First-principles data

We ran r2SCAN with HSE06 band edges on interstitial O in rhombohedral In2O3 and found that its E(2+/+) - E_VBM is 0.46 eV, its E_CBM - E(2+/+) is 2.28 eV, its E(+/0) - E_VBM is 1.06 eV and its E_CBM - E(+/0) is 1.68 eV.
We ran DFT-HSE06 on interstitial O in Y4Al2O9 (P21/c) and found that its E(2+/+) - E_VBM is 0.74 eV, its E_CBM - E(2+/+) is 5.30 eV, its E(+/0) - E_VBM is 0.91 eV, its E_CBM - E(+/0) is 5.12 eV, its E(0/2-) - E_VBM is 2.37 eV and its E_CBM - E(0/2-) is 3.66 eV.